Compound, System, Method, Remark, Effective coordination number of Zr, Maximum displacement d_max of Zr from its ideal site [Å], Maximum displacement d_max of O from its ideal site [Å]
RP-structured Ba4Zr3O10, "(001)-oriented film, biaxial strain -2%, space group Cmce (No. 64)", r2SCAN+rVV10, not checked against measurements; the Ruddlesden-Popper cell can't hold tilts that may lower it, 6, 0.03, 0.26